crystal & symmetry & system & functional & remark & result \\
\hline
V_O near the SiO₂/4H-SiC interface, polar (0001) and (000-1) faces & - & 3.5 Å into the amorphous SiO2 from interface 1, the Si face, (0001), of 4H-SiC against SiO2, total charge 0, reaction: Si-Si + HF → Si-F + H-Si & r²SCAN+rVV10 & one path at one site in one model; only one step of a longer route, starting from an intermediate; not checked against measurements & IS energy referenced to the separated reactants, neutral site and gas-phase HF -0.04 eV; apparent reaction barrier measured from the isolated neutral site and gaseous HF 0.67 eV; FS energy referenced to the separated reactants, neutral site and gas-phase HF -2.56 eV \\
otherwise bare Si(001)-2×1 with a single-atomic-layer Ge termination & - & reaction PHC(CH3)3* → PH* + H* + CH2C(CH3)2(g) (β-hydride elimination; the group's β H atom goes to a surface Ge atom that is two bonds from its site) at the two atoms of one dimer (Ge-PHC(CH3)3 and Ge-H), slab model with a 2.36 nm² lateral cell & transition-state theory on HSE06-D3(BJ)//r²SCAN+rVV10 & not checked against measurements & log10 of k in 1/s for the activated step at a temperature of 400 °C -4.6; log10 of k in 1/s for the activated step at a temperature of 600 °C -0.5; log10 of k in 1/s for the activated step at a temperature of 800 °C 2.1; log10 of k in 1/s for the activated step at a temperature of 1000 °C 3.9 \\
β-Si3N4(0001) with 6.0 NH2 and 6.0 NH per nm² & - & reaction N-H* + Y(MeCp)3 → N-Y(MeCp)2* + MeCpH (first ligand exchange), 1.50 nm² cell & r²SCAN+rVV10 & - & E_HOMO − E_vac of the slab before the reaction step -4.24 eV; slab ε_LUMO referenced to the vacuum level (before reaction) -0.54 eV; outward dipole moment of the cell at the transition state relative to the unreacted surface 0.01 e Å; Hirshfeld partial charge of the reacting N at the TS -0.37 e \\
the reaction CHCHCC* → C2H2* + C2* on Al-terminated Ni2Al3(10-11) & - & - & harmonic transition-state theory on optB88-vdW//rev-vdW-DF2 & the same calculation in rev-vdW-DF2 missed its lab check on barriers & 200 °C forward rate constant, log10(k/s⁻¹) 1.1; 300 °C forward rate constant, log10(k/s⁻¹) 3.3; 400 °C forward rate constant, log10(k/s⁻¹) 4.8; log10 kb (s⁻¹ per site, unit coverages) at 300 °C 3.7 \\
OH-terminated α-cristobalite SiO₂(101) with 4.9 single Si-OH groups per nm² & - & band of the bend of OH bonded to Si (mixed with the Si-O stretch of OH bonded to Si; motion of the slab's own bonds; the lower in wavenumber of 2 such; one mode per cell) at the reacting site before the step O-MoCl4* + H2O → O-MoCl3(OH)* + HCl (earlier: MoCl5 binds at O-H and loses Cl as HCl), computational cell 1.6 nm² in area & rev-vdW-DF2 & such values missed their lab check in r2SCAN+rVV10 & wave number (harmonic) 874 cm⁻¹ \\
AlSc & Pm3̄m, cubic & B diffusing interstitially & RPBE on rescaled r²SCAN geometries & not checked against measurements; the whole cell distorts at a saddle, so it may depend much on the cell's size & migration barrier for 3D diffusion without ZPE correction 0.71 eV; migration energy Em for three-dimensional diffusion including r2SCAN ZPE 0.66 eV \\
a-In-Ga-O (cation ratio In:Ga = 1:2) & - & 24 In atoms, quenched sample no. 7, free of defects & HSE06 on r²SCAN geometries & such values missed their lab check, which had only other elements; a learned potential made the glass & absolute indium-115 quadrupolar coupling C_Q averaged over all indium atoms 253 MHz; ¹¹⁵In QCC C_Q (mean magnitude over the 9 atoms with an oxygen coordination number of 5) 254 MHz; ¹¹⁵In QCC C_Q (mean magnitude over the 13 atoms with an oxygen coordination number of 6) 246 MHz \\
GaN(0001), with three F for every four top Ga atoms, after adsorbing 1.9 HF per nm² & - & 1.05 nm² cell & r²SCAN+rVV10 & a rebuilt layer, which a real surface needn't reach; from a provisional projection; the polar slab has an unscreened field & mean H-N ICOHP for added H bonded to 1 N -8.91 eV; mean BO(H–N) by ICOBI, added H bonded to 1 N 0.84 \\
reaction Ir(cod)(Cp)* → Ir(cyclo[CCHCHCHCH])(cod)* + H* on Ir(211) precovered with 5.5 H per nm² & - & 1.82 nm² cell, cod: 1,5-cyclooctadiene & harmonic transition-state theory on rev-vdW-DF2 & this method missed its lab check on clean surfaces' barriers; the barrier may be far too high, as the path may not begin at the reactant's lowest pose; may be too fast, as any rise to the separated fragments isn't counted & log10(reaction probability per collision from the gas) at 300 °C, site blocking by the layer ignored 0.0 \\
surface reaction cyclo[CH(SiI₂)CHCHCHCH]* → (Cp)* + SiI₂* over Ni/Si-terminated NiSi(010), axis setting b < a < c & - & - & harmonic transition-state theory on rev-vdW-DF2 & this method missed its lab check on barriers; the barrier may be far too high, as the path may not begin at the reactant's lowest pose & log10 kb (s⁻¹ per site, unit coverages) at 300 °C 1.9 \\
a-In-Zn-O (cation ratio In:Zn = 2:1) & - & O atom (bonded to 2 In and 2 Zn; 3.35 Å from the defect) at interstitial H (charge +1; as a hydroxyl; nearest metals In at 2.6 Å, In at 2.7 Å, In at 2.7 Å, Zn at 2.8 Å and In at 2.9 Å) & r2SCAN & not checked against measurements; a learned potential made the glass; includes a lasting rearrangement of the glass; without the cell's charged background, about 0.2 eV higher per unit of positive charge; with the core hole its sign may differ & initial-state O 1s core-level binding energy shift relative to the O average in the defect-free film -0.04 eV; initial-state chemical shift of the O 1s XPS binding energy from the same atom's defect-free value -0.07 eV \\
amorphous oxide with a metal composition of In:Ga:Zn = 2:3:1 & - & O atom (of a hydroxyl; neighbours Ga at 1.88 Å (which has 4 O), In at 2.22 Å (5 O); H at 0.978 Å; 0.98 Å from the defect) at interstitial H (charge +1; as a hydroxyl; nearest metals Ga at 2.3 Å, Zn at 2.5 Å, In at 2.6 Å, Ga at 3.0 Å and In at 3.2 Å) & LAK ΔSCF on r²SCAN geometries & a learned potential made the glass; without the cell's charged background, about 0.2 eV higher per unit of positive charge & O 1s binding energy relative to the average for oxygen in the defect-free film 1.90 eV \\